Simulation summary

- CaZn2N2(10-11) surface (P-3m1), Zn termination above N: r2SCAN displacement of surface zinc atoms away from the middle of the slab -0.30 Å